We ran RPBE//rev-vdW-DF2 on the reaction Ir(acac)(CO)2(g) + 1/2 chd(g) → Ir(s) + Hacac(g) + 1/2 C6H6(g) + 2 CO(g) (Hacac: acetylacetone (enol), acac: acetylacetonate, chd: 1,3-cyclohexadiene) (remark: this method missed its lab check, putting depositions too far uphill) and found that its electronic reaction energy is 1.05 eV, its reaction free energy with each gas at 1 bar (200 °C) is -0.51 eV, its reaction free energy with each gas at 1 bar (300 °C) is -0.80 eV and its reaction free energy with each gas at 1 bar (400 °C) is -1.08 eV. When wurtzite Al₀.₇₅Sc₀.₂₅N with Zn on 18.8% of the cation sites and compensating vacancies on 6.25% of the N sites (relaxed lattice parameters and positions (zero stress), one Al₂₇Sc₁₂Zn₉N₄₅ SQS, no configurational averaging) is calculated with r2SCAN+rVV10, the volume per cation site is 23.42 Å³, the c/a ratio is 1.546 and the mean internal parameter u is 0.4009. We ran r2SCAN on r2SCAN+rVV10 geometries on a C atom (in C6H18HfN3; bonded to 3 H and N; one of 6 alike) of the adsorbed product of the step O-H* + Hf(NMe2)4 → O-Hf(NMe2)3* + HNMe2 on (111) surface of TiN with a full oxygen overlayer where the next nitrogen layer would lie and hydrogen on every third oxygen atom (adsorbed at an areal density of 1.08/nm²) (remark: an idealized termination; the product may have lower forms; the hole is probably overscreened in this small cell) and found that its Bader charge of C (with the core hole, counting its charge) is -0.79 e and its adsorbate's gain of Bader electrons with the core hole (which overstates the charge transfer) is 0.37. We ran detailed balance with unit sticking on rev-vdW-DF2 on H₂O adsorbate on RuAl(100), Al-terminated (remark: this method missed its lab check on binding energies) and found that its log10 of the desorption rate constant in s⁻¹ (200 °C) is 9.6, its log10 of the desorption rate constant in s⁻¹ (300 °C) is 10.5 and its log10 of the desorption rate constant in s⁻¹ (400 °C) is 11.2. We ran DFT-PBEsol on a 2-atom Pd cluster on Cu(111) (lowest form found, unreacted with the surface) (remark: the same calculation in r2SCAN+rVV10 missed its lab check) and found that its binding energy per atom against isolated adatoms (positive if bound) is 0.20 eV, its energy to detach one atom as an isolated adatom is 0.39 eV, its energy per atom relative to the bulk metal is 0.78 eV and its binding energy per atom against free atoms (positive if bound) is 3.67 eV. We ran B2GP-PLYP-D3(BJ)//ωB97X-D3(BJ) on dissociative ionization of gaseous Re(OH)₃ by electron impact to give Re(OH)₂ + OH⁺ + 2 e⁻ (remark: not checked against measurements; includes a large, rough spin-orbit shift; a ground state's spin is unsure) and found that its thermochemical threshold energy at 0 K is 17.06 eV. We ran RPBE//rev-vdW-DF2 on the reaction Al(C2H5)3* → Al(C2H5)2* + C2H5* on Al/Ni-terminated NiAl(110) precovered with 2.1 CH2CHCH2 per nm² (0.94 nm² cell) (remark: only an estimate, as no saddle converged) and found that its energy of the transition state relative to the gas-phase reactant is 0.92 eV and its energy of the transition state less that on the clean surface, both relative to the gas is 0.50 eV. When B at the C position next to N at the C position in 4H-silicon carbide (4H polytype, charge +1, spin 1/2, on the hexagonal site of C and the quasi-cubic site of C, about C1 symmetry, nucleus: Si with 3 C at 1.89 to 1.90 Å and 1 B at 1.92 Å, 1.92 Å from the atom with the most spin) is calculated with r2SCAN on HSE06 geometries, the net spin on the atom (in its Voronoi cell) is 0.002 electrons.